Crystal & Space group & Case & Theory & Calculated largest energy gap near the Fermi level [eV] & Calculated energy separation between the highest filled and lowest empty states [eV] \\
\hline
Mo$_3$WSe$_7$Te & Pm, monoclinic & W$_{Mo}^{0}$ (next to 6 Se), supercell of 24 atoms & evGW0@PBEsol & 1.244 & 1.244 \\
AlRbS$_2$ & C2, monoclinic & Zn$_{Al}$ (site 1 of 2), doped with 25% zinc & AM05 & 3.305 & 0.000 \\
Al$_2$GaBAs$_4$ & R3m, rhombohedral & Ge$_{Ga}$, substituted fraction x = 1/4 & HSE06 & 0.999 & 0.000 \\
Mg$_2$SrH$_6$ & P$\bar{3}$1m, trigonal & - & AM05 & 2.910 & 2.910 \\